Calculated properties

crystal; system; method; remark; result
tin substituted for germanium or silicon at the interface of Ge grown on Si(111); 1.95×10¹⁴/cm²; DFT (r2SCAN); -; "segregation energy (from the interior of Si) -0.06 eV; segregation energy (from the interior of Ge) -0.09 eV; partition energy (inside Ge less inside Si) 0.02 eV; shift of the band offsets (Ge less Si) -0.01 eV"
a-Tm0.6Ga0.4O1.5/InGaAs2; -; r²SCAN with hybrid band edges; "a learned potential made the glass; this method failed its lab check; 4f levels left out"; "electron barrier 2.121 eV; hole barrier 2.596 eV"
Tl(0001) in contact with LiYF4(112); -; r²SCAN+rVV10; this method failed a lab check: a work of adhesion's change between two substrates; "work of separation 0.28 J/m²; work of adhesion (at most twice the metal's surface energy) 0.28 J/m²; contact angle 113 degrees"
P-6m2 MoC(10-10) on R-3m Sr2NI(0001); -; r²SCAN+rVV10; this method failed a lab check: work of separation; work of separation 0.21 J/m²